Crystal  Space group  System  Method  Result
silver gold selenide AgAuSe  Cmcm, orthorhombic  same cell size and shape as AgAuS  GGA-PBEsol  mean nearest-neighbour distance 2.485 angstrom; average distance from the Se site to its 4 nearest neighbors 2.505 angstrom
lithium bismuth oxide LiBiO₃  R3̄, rhombohedral  same cell size and shape as LiNbO₃  r²SCAN  mean nearest-neighbour distance 2.011 angstrom; average distance from the Bi site to its 6 nearest neighbors 2.090 angstrom
Ti-Nb-Ni-Al compound TiNbNi₄Al₂  R3̄m, rhombohedral  same cell size and shape as TiNbRu₄Al₂  GGA-PBE  mean nearest-neighbour distance 2.632 angstrom; average distance from the Ni site to its 8 nearest neighbors 2.658 angstrom
W-Ni-Zn compound W₆NiZn  Pm3̄, cubic  same cell size and shape as Ta₆NiZn  GGA-PBEsol  mean nearest-neighbour distance 2.612 angstrom; average distance from the W site to its 14 nearest neighbors 2.951 angstrom
CMnSV  P3m1, trigonal  +2.4% biaxial strain in (0001), no Poisson relaxation  GGA-PBEsol  mean nearest-neighbour distance 2.175 angstrom; distance from carbon to the closest atom in its first coordination shell 2.079 angstrom; maximum first-shell bond length around carbon 2.152 angstrom
Ti-Ga-Al compound Ti₂GaAl  Pmm2, orthorhombic  under uniaxial strain of +3% in the [100] direction, other dimensions fixed  DFT-LDA  mean nearest-neighbour distance 2.754 angstrom; distance from titanium to the closest atom in its first coordination shell 2.746 angstrom; maximum first-shell bond length around titanium 2.845 angstrom
yttrium scandium oxide Y₃ScO₆  P3m1, trigonal  same cell size and shape as La₃ScO₆  GGA-PBEsol  mean nearest-neighbour distance 2.282 angstrom; average distance from the Y site to the atoms in its nearest-neighbour shell 2.397 angstrom
MoCrS4  P-6m2  +2.4% biaxial strain in the (0001) plane, other dimensions held  PBE+D3(BJ)  mean nearest-neighbour distance 2.361 angstrom; distance from molybdenum to the closest atom in its first coordination shell 2.403 angstrom; maximum first-shell bond length around molybdenum 2.403 angstrom
rutile-type O₂Zr  -  -2.25% biaxial strain in (001), no Poisson relaxation  GGA-PBEsol  mean nearest-neighbour distance 2.052 angstrom; distance from zirconium to the closest atom in its first coordination shell 2.052 angstrom; maximum first-shell bond length around zirconium 2.080 angstrom
C₂PbSi₂Sn  P3m1, trigonal  same cell size and shape as GeSi₂C₂Sn  GGA-PBEsol  mean nearest-neighbour distance 1.982 angstrom; average distance from the Pb site to its 3 nearest neighbors 2.490 angstrom
AsCe₂N  P3m1, trigonal  same cell size and shape as Y₂NAs  GGA-PBEsol  mean nearest-neighbour distance 2.380 angstrom; average distance from the Ce site to the atoms in its nearest-neighbour shell 2.335 angstrom
GeSb2Te4  -  sheet  GGA-PBEsol  mean nearest-neighbour distance 2.958 angstrom; thickness d from the bottommost to the topmost atom 10.74 angstrom; cell length a 4.206 angstrom; average distance from the Ge site to its 6 nearest neighbors 2.949 angstrom